{"formula": "MgK₂H₄", "sg": "No. 139", "case": "Li dopant on a Mg site (Li_Mg)", "xc": "hybrid DFT (HSE06)", "(+1/-1) transition level above the valence band [eV]": 1.98, "(+1/-1) transition level below the conduction band [eV]": 2.53}
{"formula": "Mo₂RuSe₄", "sg": "No. 2", "case": "I dopant on a Se site (I_Se), Wyckoff site 2i, x = 0.28, y = 0.79, z = 0.78", "xc": "r2SCAN with HSE06 band edges", "(+1/0) donor level above the valence band [eV]": 0.88, "donor ionization energy (+1/0) [eV]": 0.03}
{"formula": "V₂Zn₄O₉", "sg": "No. 4", "case": "Mn dopant on a Zn site (Mn_Zn), crystallographic site 2a located at 0.28, 0.7, 0.39", "xc": "r2SCAN with HSE06 band edges", "(+1/0) donor level above the valence band [eV]": 2.04, "donor ionization energy (+1/0) [eV]": 1.95}
{"formula": "O1-NiO2", "sg": "P-3m1", "case": "interstitial H", "xc": "hybrid DFT (HSE06)", "remark": "further charges may be stable", "(+1/0) donor level above the valence band [eV]": 1.27, "donor ionization energy (+1/0) [eV]": 1.22}